1. MnFeNi4Si2 [P4/mmm]: mBEEF computed E_gap 0.00 eV
2. Hf3Zr3PtPd [R-3], 2 + 2 superlattice: HSE06 hybrid DFT computed E_gap 0.00 eV